First-principles data

According to PBE0-D3(BJ)//ωB97X-D3(BJ), the gas-phase dissociative ionization e⁻ + TiCl3(OEt) → TiCl2(OEt)⁺ + Cl + 2 e⁻ (remark: not checked against measurements) has a thermochemical threshold energy at 0 K of 12.00 eV.

According to PBEsol ΔSCF on r2SCAN+rVV10 geometries, a B atom (in BCl2; bonded to 2 Cl, and to 2 O of the surface) of reacted BCl3 (split into BCl2 (on Al and O) and Cl (on Al)) on pristine (0001) facet of α-phase Al2O3 (adsorption density 0.73 nm⁻²) (remark: not checked against measurements; other products may be lower) has a core-level B 1s binding-energy shift (relative to B bonded to 3 Cl in gaseous BCl3) of -1.34 eV.

At the PBEsol on HSE06 geometries level, the point defect N(i) in aluminum nitride (charge +2, spin 1/2, about C1 symmetry, nucleus: Al with 4 N at 1.86 to 1.90 Å, 4.46 Å from the atom with the most spin) shows a quadrupole coupling eQVzz/h of ²⁷Al of -4.05 MHz and a net spin on the atom (in its Voronoi cell) of 0.004 electrons.

At the rev-vdW-DF2 level, atomic F adsorbed on Al-terminated θ-CuAl2(001) precovered with 10.9 F per nm² (A = 1.46 nm²) (remark: the surface itself rearranges; the layer has a lower arrangement that the search missed; the search may have missed a lower arrangement of the layer; may include a further rebuilding of the surface) shows a shortest bond from adsorbate F to surface Al of 1.80 Å.

According to ωB97M-V//ωB97X-D3(BJ), the gas-phase dissociation ReOF3⁺ → ReF3⁺ + O (remark: not checked against measurements) has a dissociation energy at 0 K of 5.26 eV.

At the r2SCAN level, an In atom (bonded to 5 O; 3.90 Å from the defect) at an O vacancy holding two H (charge 0; as two H on metals; the missing O was bonded to 2 Ga and 2 Zn; nearest metals Ga at 1.8 Å, Zn at 2.1 Å, Ga at 2.7 Å, Zn at 2.7 Å and Zn at 3.6 Å) in InGaZnO4 in a low-density amorphous state at 5.24 g/cm³ (remark: such values missed their lab check, which had only other elements; a learned potential made the glass; includes a lasting rearrangement of the glass) shows a quadrupole coupling C_Q of ¹¹⁵In of 160 MHz and a field-gradient asymmetry η of 0.52.

At the r2SCAN with HSE06 band edges level, the point defect Fe(Si) in quartz (silicon dioxide) (P3_221, #154) (remark: less sure for a partly filled d or f shell; an unsure finite-size correction; the host's gap may be too narrow; this method missed its lab check) shows a transition level above valence band (-1/-2) of 7.34 eV and a transition level below conduction band (-1/-2) of 0.46 eV.

At the ωB97M-V//ωB97X-D3(BJ) level, the reactant complex (RC) for HF + Si(NH2)4 → NH3 + SiF(NH2)3 in the gas phase (singlet; second reactant: a molecular model of an amino group; surface modeled: silicon nitride) (remark: not checked against measurements) shows an enthalpy at 298 K relative to the separated reactants of -49.0 kJ/mol.